Q: What does transition-state theory on r²SCAN+rVV10 (no better than guessing on published processes) give for the initial uptake of (1-ethyl-1,4-cyclohexadiene)(ethylbenzene)ruthenium after the inhibitor butanal (100 Pa; a full layer wherever it stays) on bare (100)-oriented TiN relative to amorphous Si3N4 with surface group densities of 4.3 nm⁻² for NH2 and 4.3 nm⁻² for NH (precursor pressure at the surface 10 Pa) (remark: this method missed its lab check on sticking probabilities; first steps on ideal surfaces, not a film's selectivity; one patch of a glass that a learned potential made; the slab has a lower form; this approach missed its lab check on selectivity; uptake on Si3N4 is rough; uptake on TiN(100) may be too low)?
A: The orders of magnitude in uptake-rate ratio, TiN(100) over Si3N4, at 250 °C is -34.2 and the orders of magnitude in uptake-rate ratio, TiN(100) over Si3N4, at 350 °C is -29.2.